Task: estimate the LAK on r2SCAN geometries result for a hydroxyl's O at interstitial H (charge -1; with two electrons trapped on metals) in amorphous oxide with a metal composition of In:Ga:Zn = 4:1:1 (remark: such values missed their lab check; a learned potential made the glass; some sites may ionize in a larger cell; some sites aren't minima in HSE06; some sites include a lasting rearrangement of the glass; most sites are probably less stable than at charge +1).
Answer: size of the quadrupole coupling C_Q of ¹⁷O (mean over the 4 sites where it's bonded to 3 In) 5.89 MHz and size of the quadrupole coupling C_Q of ¹⁷O (mean over the 3 sites where it's bonded to 1 In and 1 Ga) 6.59 MHz

Q: What does r2SCAN with semicore states give for an O atom (bonded to 3 In and 1 Zn at 1.93 to 2.32 Å) in amorphous oxide with a metal composition of In:Ga:Zn = 10:1:1 (undefected host, quenched structure no. 1) (remark: such values missed their lab check; a learned potential made the glass)?
A: The quadrupole coupling C_Q of ¹⁷O is -2.60 MHz.

Task: estimate the PBEsol ΔSCF on r2SCAN+rVV10 geometries result for an F atom (bonded to Si; one of 2 alike) of intact adsorbed SiF2 on bare Ru(0001) (coverage 0.99 per nm²) (remark: not checked against measurements).
Answer: core-level F 1s binding-energy shift (relative to F bonded to Si in gaseous SiF2, after adding the adsorbate-free surface's work function) -2.93 eV

Task: estimate the DFT-r2SCAN result for Ag-doped Cu(111)/bcc Ta(110) coincidence interface (1 solute per 0.78 nm², 14:10 surface unit cell match, twist angle 10.2°, Ta strain 3.1% and -2.7%) (remark: not checked against measurements; an idealized interface, with no sites tried inside the Ta; the conductor would break within itself first).
Answer: free-surface segregation energy from a substitutional site in bulk Cu (negative if bound) (solute on the Ta fracture surface) -0.90 eV

Task: estimate the PBE0-D3(BJ)//ωB97X-D3(BJ) result for the post-reaction complex of the ligand exchange Ir(CH$_{2}$CHCH$_{2}$)(CO)$_{3}$ + Si$_{2}$H$_{6}$ → IrH(CO)$_{3}$ + CH$_{2}$CHCH$_{2}$SiH$_{2}$SiH$_{3}$ in the gas phase (multiplicity: singlet) (remark: not checked against measurements).
Answer: enthalpy at 298 K relative to the separated reactants -74.5 kJ/mol

Q: What does r2SCAN+rVV10 give for Si-substituted Pca2₁ ZrO$_{2}$, 3.12% of cation sites (fully relaxed, single Zr$_{31}$SiO$_{64}$ SQS) (remark: not checked against measurements)?
A: The Hill bulk modulus is 194 GPa and the Hill shear modulus is 98 GPa.

Task: estimate the DFT-r2SCAN result for a Ga atom (bonded to 4 O at 1.81 to 1.90 Å) in InGaZnO$_{4}$ (amorphous, low density, 4.75 g/cm³) (undefected host, quenched structure no. 5) (remark: such values missed their lab check; a learned potential made the glass).
Answer: quadrupole coupling C_Q of ⁷¹Ga 18.8 MHz and field-gradient asymmetry η 0.33

Task: estimate the LDA on r2SCAN+rVV10 geometries result for a free-standing (100) film of 8 cation layers cut from tetragonal (P42/nmc) Hf0.5Zr0.5O2 (indexed on a 3.6 × 3.6 × 5.2 Å cell, Hf and Zr in alternate planes, with 1 × (O replaced by NH) on each face per 37 Å² cell) (remark: not checked against measurements; the film left that phase as it relaxed, and what it became depends on the search; rough, as the bare film leaves this phase).
Answer: energy change from the bare film (per O replaced by NH, taking up NH3 and giving off H2O, negative if favorable) 1.099 eV

Task: estimate the RPBE+D4 result for Al substituting for Ti at the coincidence interface of C54 TiSi2(001) with two sheets of graphene (one solute atom per 0.59 nm², matched at 1:4 surface cells, rotated by 0.1°, graphene strained by -2.8% and -3.4%, with a the shortest axis and c the longest) (remark: the same calculation in r2SCAN missed its lab check; an idealized interface, with no sites tried inside the graphene).
Answer: Rice-Wang change in the work of separation per solute atom (negative if embrittling) (solute on the TiSi2 fracture surface) -0.18 eV

Task: estimate the DFT-r2SCAN result for diffusion of interstitial boron in 3C-silicon carbide in F$\bar{4}$3m (path: the lowest for long-range travel, charge +3) (remark: not checked against measurements).
Answer: lowest principal value of the saddle's elastic dipole less the ground state's orientation average (positive if it expands the crystal) -4.5 eV, middle principal value of the saddle's elastic dipole less the ground state's orientation average (positive if it expands the crystal) 3.8 eV and highest principal value of the saddle's elastic dipole less the ground state's orientation average (positive if it expands the crystal) 19.2 eV

Q: What does scalar-relativistic Hartree-Fock give for an isolated pair of neutral Hf and Ta atoms (lowest electronic state found, relative to the separate atoms) (remark: not checked against measurements; lacks spin-orbit coupling, which matters here)?
A: The interaction energy (1.1 Å apart) is 160.0 eV, the interaction energy (1.2 Å apart) is 100.3 eV, the interaction energy (1.3 Å apart) is 63.45 eV, the interaction energy (1.4 Å apart) is 40.13 eV, the interaction energy (1.5 Å apart) is 25.39 eV and the interaction energy (1.6 Å apart) is 15.75 eV.

Task: estimate the DFT-r2SCAN result for N on Si's site in β-Si3N4 in P63/m (net spin 1 μB at charge 0 and 0 μB at charge -1, in a metastable form at charge 0) (remark: from an extrapolated curve; such barriers missed their lab check, and real ones can be far lower).
Answer: classical capture barrier from the configuration-coordinate curves (hole capture at charge -1) 0.11 eV